DFT results

## TiVF6 in Fm-3m
r2SCANh results
highest magnetic moment on any atom: 2.12 μ_B
magnetic polarization J: 0.00 T
energy by which FM order is favored over the best competing order: -7 meV per magnetic atom

## EuNiCu in Imma
r2SCAN results
highest magnetic moment on any atom: 6.81 μ_B
magnetic polarization J: 1.66 T
spin polarization ratio at the Fermi energy (absolute value): 37 %
energy by which FM order is favored over the best competing order: 23 meV per magnetic atom